[PBEsol ΔSCF on r²SCAN+rVV10 geometries] Mo(110), with half a layer of O in threefold hollows (2×1), O atom (in ClMoO2; bonded to Mo, and to 2 Mo of the surface) of the adsorbed product of the step MoO2Cl2 → MoO2Cl* + Cl*, coverage 0.89 per nm² (remark: its lab check passed, but had no case like this; the product may have lower forms): core-level O 1s binding energy (from the Fermi level, calibrated to one measured line) = 530.70 eV
[PBEsol ΔSCF on r²SCAN+rVV10 geometries] amorphous Ta2O5 with 4.7 OH per nm², surface O atom (bonded to H and Ta, and to Al of the adsorbate; 1.0 Å below the adsorbate-free surface's top heavy atom) beside the adsorbed product of the step O-H* + AlMe2(OiPr) → O-AlMe(OiPr)* + CH4, coverage 0.79 per nm² (remark: its lab check passed, but had no case like this; one small patch, and a learned potential made the glass; the surface is metastable, as it has a lower form; the product may have lower forms): core-level O 1s binding energy (from the vacuum level of the adsorbate-free surface, calibrated to one measured line) = 536.94 eV, core-level O 1s binding-energy shift (relative to the substrate's own line) = 1.59 eV
[r²SCAN ΔSCF on r²SCAN+rVV10 geometries] low-cristobalite SiO2 (101) facet terminated by single silanols at 4.9/nm², surface O atom (bonded to Si, and to Hf of the adsorbate; 0.3 Å below the adsorbate-free surface's top heavy atom) beside the adsorbed product of the step O-HfCl3* + H → O-HfCl2* + HCl (earlier: HfCl4 binds at O-H and loses Cl as HCl), coverage 0.61 per nm² (remark: its lab check passed, but had no case like this; the product may have lower forms): core-level O 1s binding energy (from the vacuum level of the adsorbate-free surface, calibrated to one measured line) = 536.92 eV, core-level O 1s binding-energy shift (relative to the substrate's own line) = -1.05 eV, initial-state part of the O 1s shift (relative to the substrate's own line) = -0.45 eV, final-state (screening) part of the O 1s shift (relative to the substrate's own line) = -0.60 eV
[r²SCAN ΔSCF on r²SCAN+rVV10 geometries] hydroxyl-covered monoclinic ZrO2(-111) with a bridging OH density of 4.5 × 10¹⁴ cm⁻², surface O atom (bonded to H and Zr, and to Al of the adsorbate; 0.4 Å above the adsorbate-free surface's top heavy atom) beside intact adsorbed AlMe2(OiPr), coverage 0.75 per nm² (remark: its lab check passed, but had no case like this; a bond of the surface opens): core-level O 1s binding energy (from the vacuum level of the adsorbate-free surface, calibrated to one measured line) = 536.96 eV, core-level O 1s binding-energy shift (relative to the substrate's own line) = 2.30 eV, initial-state part of the O 1s shift (relative to the substrate's own line) = 0.91 eV, final-state (screening) part of the O 1s shift (relative to the substrate's own line) = 1.39 eV
[r²SCAN ΔSCF on r²SCAN+rVV10 geometries] bare GaN(10-10), O atom (bonded to C) of intact adsorbed CoCp(CO)2, coverage 1.01 per nm² (remark: its lab check passed, but had no case like this): core-level O 1s binding energy (from the vacuum level of the adsorbate-free surface, calibrated to one measured line) = 538.30 eV
[PBEsol ΔSCF on r²SCAN+rVV10 geometries] (0001)-oriented α-Al2O3 with its surface hydroxylated to 15.3 bridging OH per nm², surface O atom (bonded to 2 Al, and to Al of the adsorbate; level with the adsorbate-free surface's top heavy atom; one of 2 alike) beside the adsorbed product of the step O-H* + O-AlEt2* → (O)2AlEt* + C2H6 (earlier: AlEt3 monomer binds at O-H and loses Et as C2H6), coverage 0.73 per nm² (remark: its lab check passed, but had no case like this; the product may have lower forms): core-level O 1s binding energy (from the vacuum level of the adsorbate-free surface, calibrated to one measured line) = 534.16 eV, core-level O 1s binding-energy shift (relative to the substrate's own line) = -0.18 eV
[PBEsol ΔSCF on r²SCAN+rVV10 geometries] amorphous InGaZnO4 with 6.9 OH per nm², O atom (in F4HMoO; bonded to H and Mo, and to Ga of the surface) of the adsorbed product of the step O-MoF5* + H2O → O-MoF4(OH)* + HF (earlier: MoF6 binds at O-H and loses F as HF), coverage 0.86 per nm² (remark: its lab check passed, but had no case like this; one small patch, and a learned potential made the glass; the surface is metastable, as it has a lower form; the product may have lower forms): core-level O 1s binding energy (from the vacuum level of the adsorbate-free surface, calibrated to one measured line) = 537.34 eV, core-level O 1s binding-energy shift (relative to the substrate's own line) = 2.69 eV
[PBEsol ΔSCF on r²SCAN+rVV10 geometries] hydroxylated anatase TiO2(001), with 4.7 terminal OH per nm², O atom (bonded to H and O, and to Ti of the surface) of intact adsorbed H2O2, coverage 0.78 per nm² (remark: the real surface's full reconstruction is left out; less sure, as electrons probably drifted into a level that the hole pulls down): core-level O 1s binding energy (from the vacuum level of the adsorbate-free surface, calibrated to one measured line) = 540.19 eV, core-level O 1s binding-energy shift (relative to the substrate's own line) = 4.50 eV